1. the reaction Ru(tmm)(CO)3* → Ru(tmm)(CO)2* + CO* on Al-terminated RuAl(100) precovered with 1.9 tmm per nm², 1.61 nm² cell, tmm: trimethylenemethane: rev-vdW-DF2 (remark: this method missed its lab check on clean surfaces' barriers; it binds differently on the clean surface) ETS(covered) − ETS(clean), both relative to the gas phase -0.13 eV
2. inward diffusive transport of oxygen at the stepped (211)-oriented Ir surface, the most weakly bound atom of an adsorbed layer of 15.1 O atoms/nm² (11 per cell), with the others left on the surface, from its most stable site on the surface to that up to 2.15 Å deep: rev-vdW-DF2 + harmonic transition-state theory (remark: not checked against measurements) log₁₀ k (T = 200 °C, k in s⁻¹) -12.3, log₁₀ k (T = 300 °C, k in s⁻¹) -7.9, log₁₀ k (T = 400 °C, k in s⁻¹) -4.8
3. amorphous Ga-Zn oxide (Ga:Zn = 1:1), Ga atom (bonded to 4 O; 3.77 Å from the defect) at an O vacancy (charge 0; the missing O was bonded to 2 Ga and 1 Zn; nearest metals Ga at 1.5 Å, Ga at 1.7 Å, Zn at 2.5 Å, Ga at 3.5 Å and Ga at 3.8 Å): DFT-r2SCAN (remark: such values missed their lab check; a learned potential made the glass) quadrupole interaction constant C_Q of the ⁷¹Ga nucleus 15.1 MHz, EFG asymmetry parameter η 0.51
4. OsSi (space group Pm-3m), free-standing 1.52 nm diameter [100] nanowire, 42 atoms per repeat, as Os21Si21, 300 K, current along the wire: PBEsol + non-self-consistent spin-orbit coupling on rescaled r2SCAN geometries (remark: not checked against measurements) ballistic conductance for a Fermi level shift of -0.2 eV 14.7 G₀, ballistic conductance for a Fermi level shift of -0.1 eV 14.8 G₀, ballistic conductance for a Fermi level shift of +0.1 eV 12.3 G₀, ballistic conductance for a Fermi level shift of +0.2 eV 12.3 G₀
5. Si(100)-(2×1), with one H on each dimer atom, C atom (in C6H18N3V; bonded to 3 H and N; one of 6 alike) of the adsorbed product of the step Si-H* + V(NMe2)4 → Si-V(NMe2)3* + HNMe2, coverage 0.85 per nm²: HSE06 ΔSCF on r2SCAN+rVV10 geometries (remark: not checked against measurements; the product may have lower forms) C 1s CLS relative to C coordinated to 4 H in an isolated CH4 molecule -0.24 eV
6. an extra Mo atom in amorphous As2Se3, charge 0, mean over cells: DFT-r2SCAN (remark: a learned potential made the glass; a saddle is unconfirmed) Bader atomic charge of Mo at the TS of the hop 1.13 e, M_tot (migration transition state) 0.0 Bohr magnetons, closest-atom distance from Mo in the transition-state configuration for migration 2.35 Å, glass strain energy at the top of the migration barrier 4.47 eV
7. hydroxylated (010)-oriented β-Ga2O3 surface with 5.8 × 10¹⁴ terminal and 5.8 × 10¹⁴ bridging OH per cm², band of the Ga-O stretch of OH bonded to Ga (mixed with the antisymmetric Ga-O stretch of OH bonded to two Ga; the 3rd highest in wavenumber of 3 such; 2 modes per cell), 1.4 nm² cell: r2SCAN+rVV10 (remark: not checked against measurements; noisy force constants) surface-normal component of the infrared intensity per cell 8.7 km/mol
8. baddeleyite-type hafnia, F-on-O substitution next to an Y-on-Hf substitution, charge +1, spin 1/2, on the O site with 3 Hf at a mean 2.08 Å, about C1 symmetry, nucleus: Hf with 7 O at 2.04 to 2.24 Å, 2.15 Å from the atom with the most spin: DFT-HSE06 Voronoi spin population of the atom -0.012 electrons, PAW-sphere p spin population of the atom -0.001 electrons, d-projected spin magnetization within the atom's PAW sphere -0.012 electrons
9. first transition state in the aqueous cleavage of the Si-H bond of Si(OH)-H on an edge of a ten-atom cage cut from silicon and capped with H, as on a (100) face (a cluster model of silicon) by water (helped by NH3), 3 further explicit waters, etchant at 1 mol/L, associative path; at this point: Si-O forms and H transfer: ωB97M-V/SMD//B3LYP-D4 Si-H Wiberg bond order (bond to the leaving group) 0.85, intrinsic atomic orbital (IAO) charge on the Si center 0.91 e, IAO charge on the leaving H -0.19 e, Wiberg bond order of the Si–O bond being formed 0.40
10. gallium zinc oxide (amorphous, 2 Ga per 1 Zn), O atom (bonded to 2 Ga and 2 Zn; 2.73 Å from the defect) at an O vacancy (charge +2; the missing O was bonded to 3 Ga; nearest metals Ga at 2.7 Å, Ga at 2.7 Å, Ga at 3.3 Å, Zn at 3.3 Å and Ga at 3.3 Å): LAK on r2SCAN geometries (remark: such values missed their lab check; a learned potential made the glass) ¹⁷O quadrupolar coupling constant C_Q -4.45 MHz
11. single Co adatom on the Ru(0001) surface whose outermost layer is one-quarter Pb: DFT-PBEsol (remark: the same calculation in r2SCAN+rVV10 missed its lab check on metal adatoms; a lower site may have been missed; the adatom is metastable, as it's lower once it enters or rearranges the surface; the added element's arrangement is assumed) E_ads (vs. isolated atom, negative = bound) -4.475 eV
12. amorphous In-Ga-Zn-O (In:Ga:Zn = 2:1:1), Ga atom (bonded to 4 O at 1.81 to 1.91 Å), defect-free, quenched sample 8: LAK on r2SCAN geometries (remark: such values missed their lab check; a learned potential made the glass) quadrupole interaction constant C_Q of the ⁷¹Ga nucleus -17.7 MHz
13. F/Au(111) with 10.3 F atoms nm⁻² adsorbed on the originally clean surface, 0.87 nm² cell: rev-vdW-DF2//r2SCAN+rVV10 (remark: a rebuilt layer, which a real surface needn't reach; r2SCAN+rVV10 missed its lab check on level shifts) work function 6.85 eV, work function change relative to the unmodified surface 1.41 eV
14. otherwise adsorbate-free GaSb(110) surface, reaction SH* → S* + H* (decomposition of an adsorbed fragment; the group's H moves to a surface Sb atom that is three or more bonds from its site, and its S atom bonds to a surface Sb atom that is bonded to its site) at two bonded surface atoms (Ga-SH and Sb-H), 1.58 nm² cell: r2SCAN+rVV10 Bader charge on the reacting Ga atom in the transition state 0.65 e, Bader charge on the reacting S atom in the transition state -0.87 e, Bader charge on the reacting H atom in the transition state -0.22 e
15. Ga at the Σ19 (116)[1-10] symmetric tilt grain boundary in bcc Mo, one solute atom per 0.61 nm²: DFT-r2SCAN (remark: only its sign was checked against measurements) ΔW_sep per solute atom (Rice-Wang), solute at the most stable site of either fracture surface, negative for embrittlement -0.79 eV, change in work of separation per unit area (solute at its most stable site on either fracture surface) -0.21 J/m2
16. CF2 adsorbed on fluorinated α-Al2O3(1-102) with 8.2 terminal F and 8.2 bridging F per nm², coverage 0.82 per nm², intact: r2SCAN+rVV10 (remark: the surface is metastable, as it has a lower form; a bond of the surface opens) shortest C-Al bond length between adsorbate and surface 2.10 Å, largest C-F bond length change upon adsorption -0.036 Å
17. amorphous In-Ga-Zn-O (In:Ga:Zn = 1:4:1), O atom (bonded to 2 In and 1 Ga; to 2 In and 2 Ga without the defect; 2.94 Å from the defect) at an O vacancy holding one H (charge +1; as H on metal; the missing O was bonded to 1 In, 2 Ga and 1 Zn; nearest metals Ga at 1.8 Å, In at 2.3 Å, Ga at 2.8 Å, Zn at 2.9 Å and Zn at 3.2 Å): HSE06 on r2SCAN geometries (remark: such values missed their lab check; a learned potential made the glass) ¹⁷O quadrupolar coupling constant C_Q -3.61 MHz
18. the reaction N2H4* → NH2NH* + H* on Rh(111) precovered with 1.9 (EtCp) per nm², 1.57 nm² cell: optB88-vdW//rev-vdW-DF2 (remark: the same calculation in rev-vdW-DF2 missed its lab check on clean surfaces' barriers; any barrier to entering the layer is left out) Ea,app (from the gas-phase reactant) -0.27 eV
19. antimony-doped 2H-MoSe2 (P63/mmc) at a doping level of 6.7×10²⁰ atoms/cm³ (2.08% Se-site substitution), bulk layered crystal, periodic array of neutral dopants, at the undoped r2SCAN+rVV10 lattice, no spin-orbit coupling: TASK on r2SCAN+rVV10 geometries (remark: not checked against measurements; the sampled k-points may miss some valleys) height of the valence-band maximum (VBM) above the Fermi energy 0.240 eV, conduction band minimum relative to the Fermi level 1.406 eV
20. one CO molecule on suspended monolayer hexagonal BN with a 13-atom hole of the three rings around one B whose 9 rim atoms are each passivated by one H, in its physisorption well: HSE06-D3(BJ) on r2SCAN+rVV10 geometries calculated gap between the highest occupied and lowest unoccupied states at Γ for a sheet supercell of 92 atoms 4.38 eV
21. monoclinic zirconium dioxide, Y-on-Zr substitution next to a H interstitial, in its lowest form at each charge: DFT-r2SCAN (remark: the pair may not be bound; not checked against measurements) lowest of the three principal elastic dipole components, charge -2, Fermi level pinned to the VBM (positive = lattice dilation) 9.1 eV, median eigenvalue of Pij for q = -2 and EF = Ev (positive = lattice expansion) 11.7 eV, largest elastic dipole eigenvalue at charge -2, Fermi energy at the valence-band maximum (positive if the lattice expands) 21.7 eV
22. Sb on Si's site with added H near the interface of nitrided SiO2 on the polar faces of 4H-SiC, 3.1 Å into the 4H-SiC from interface 1, the Si face, (0001), of 4H-SiC against nitrided SiO2: DFT-HSE06 (remark: one site in one model; its depth differs with its charge; not checked against measurements) H trapping energy relative to the H interstitial 4.9 Å into 4H-SiC (positive = bound), EF = EV of 4H-SiC 1.22 eV, hydrogen binding energy (> 0 if bound) relative to the interstitial 4.9 Å within 4H-SiC, EF at mid-gap of 4H-SiC 2.16 eV, dissociation energy to interstitial H 4.9 Å inside the 4H-SiC, Fermi level at the bottom of the 4H-SiC conduction band 2.36 eV
23. amorphous In-Ga-Zn-O (In:Ga:Zn = 1:3:2), O atom (bonded to 2 Ga and 2 Zn; 2.23 Å from the defect) at an O vacancy with one H 3.9 Å away (charge -1; as H on metal; the missing O was bonded to 1 Ga and 3 Zn; the metals nearest to the vacant site are Ga at 1.6 Å, Zn at 1.6 Å, Ga at 2.0 Å, Ga at 3.2 Å and Ga at 3.3 Å): DFT-r2SCAN (remark: such values missed their lab check; a learned potential made the glass; it may ionize in a larger cell; metals trap two of the electrons, and in HSE06 such forms are almost never as stable as charge +1) ¹⁷O quadrupolar coupling constant C_Q 3.55 MHz, EFG asymmetry parameter η 0.83
24. bare WC(0001), ending in W, ordered monolayer of the thiol C10H5F17S (R-SH → RS* + ½ H2, R = 1H,1H,2H,2H-perfluorodecyl), 2.28 molecules per nm², 1 per cell: r2SCAN+rVV10 on rev-vdW-DF2 geometries (remark: not checked against measurements) grafting energy per molecule from the vapour onto the ungrafted surface (favourable when negative) -3.64 eV, φ (uncoated substrate) 5.15 eV